DFT-r2SCAN predicts that low-density amorphous InGaZnO₄ (mass density 5.53 g/cm³) containing an H_i defect (realization no. 6 of the 168-atom cell, electron chemical potential at the CBM, atomic reference ½H₂) (remark: a learned potential made the glass; not checked against measurements) has a minimum formation energy among the sites for charge +1 of -1.06 eV and a ΔEf(q = -1) at the lowest-energy site, with q = -1 limited to the hydride of 0.68 eV.

DD-PBE0 gives interstitial H in amorphous Ga-Zn-O with an Ga/Zn atomic ratio of 5/1 (realization no. 3 of the 174-atom cell, electron chemical potential at the CBM, atomic reference ½H₂) (remark: a learned potential made the glass; not checked against measurements) a minimum formation energy among the sites for charge +1 of 0.16 eV and a ΔEf(q = -1) at the lowest-energy site, with q = -1 limited to the hydride of -0.49 eV.

DD-PBE0 gives H_i in a-In-Ga-Zn-O (In:Ga:Zn = 2:1:1) (realization no. 7 of the 171-atom cell, electron chemical potential at the CBM, atomic reference ½H₂) (remark: a learned potential made the glass; not checked against measurements) a minimum formation energy among the sites for charge +1 of -0.82 eV and a ΔEf(q = -1) at the lowest-energy site, with q = -1 limited to the hydride of 0.26 eV.

DFT-HSE06 gives V_O defect in amorphous Ga-Zn oxide, Ga/Zn = 1/5 (realization no. 2 of the 150-atom cell, electron chemical potential at the CBM, atomic reference ½O₂) (remark: a learned potential made the glass; not checked against measurements; corrected for the glass's own relaxation) a minimum formation energy among the sites for charge 0 of 2.44 eV.

HSE06 (relaxed in HSE06) predicts that V_O defect in amorphous Ga-Zn oxide, Ga/Zn = 2/1 (realization no. 2 of the 168-atom cell, electron chemical potential at the CBM, atomic reference ½O₂) (remark: a learned potential made the glass; not checked against measurements) has a minimum formation energy among the sites for charge +2 of 3.42 eV and a minimum formation energy among the sites for charge 0 of 2.78 eV.

HISS gives H_i in a-In-Ga-Zn-O (In:Ga:Zn = 1:1:2) (realization no. 3 of the 162-atom cell, electron chemical potential at the CBM, atomic reference ½H₂) (remark: a learned potential made the glass; not checked against measurements) a minimum formation energy among the sites for charge +1 of -0.48 eV and a ΔEf(q = -1) at the lowest-energy site, with q = -1 limited to the hydride of 0.54 eV.

DFT-r2SCAN predicts that V_O defect in amorphous In-Ga oxide, In/Ga = 2/1 (realization no. 5 of the 180-atom cell, electron chemical potential at the CBM, atomic reference ½O₂) (remark: a learned potential made the glass; not checked against measurements) has a minimum formation energy among the sites for charge 0 of 2.43 eV.

HSE06 (relaxed in HSE06) predicts that V_O in amorphous In-Ga-Zn-O (In:Ga:Zn = 4:1:1 at. ratio) (realization no. 3 of the 174-atom cell, electron chemical potential at the CBM, atomic reference ½O₂) (remark: a learned potential made the glass; not checked against measurements) has a minimum formation energy among the sites for charge +2 of 2.01 eV and a minimum formation energy among the sites for charge 0 of 2.61 eV.

HSE06 (relaxed in HSE06) predicts that H_i in a-In-Ga-Zn-O (In:Ga:Zn = 2:1:3) (realization no. 1 of the 162-atom cell, electron chemical potential at the CBM, atomic reference ½H₂) (remark: a learned potential made the glass; not checked against measurements) has a minimum formation energy among the sites for charge +1 of -1.36 eV and a ΔEf(q = -1) at the lowest-energy site, with q = -1 limited to the hydride of 0.70 eV.

DD-PBE0 gives V_O defect in amorphous In-Zn oxide, In/Zn = 5/1 (realization no. 5 of the 174-atom cell, electron chemical potential at the CBM, atomic reference ½O₂) (remark: a learned potential made the glass; not checked against measurements; corrected for the glass's own relaxation) a minimum formation energy among the sites for charge +2 of 1.78 eV.

HISS gives interstitial H in amorphous In-Ga-O with an In/Ga atomic ratio of 3/1 (realization no. 1 of the 180-atom cell, electron chemical potential at the CBM, atomic reference ½H₂) (remark: a learned potential made the glass; not checked against measurements) a minimum formation energy among the sites for charge +1 of -0.97 eV and a ΔEf(q = -1) at the lowest-energy site, with q = -1 limited to the hydride of 0.26 eV.